DFT results

crystal  space group  system  method  remark  top zone-centre optical mode [cm-1]
ordered InP<sub>0.8</sub>As<sub>0.2</sub>  I-4m2  -  PBEsol  without LO-TO splitting  324
Y<sub>5</sub>InN<sub>6</sub>  P2/m  +2.4% (010) biaxial strain  HSE06  without LO-TO splitting  570
TiNbRu3Ga  Amm2  +1.5% uniaxial strain along [001]  PET-OMat-S (machine-learned potential)  without LO-TO splitting  259
BaCu2As2  P4/mmm  -  r2SCAN  without LO-TO splitting  218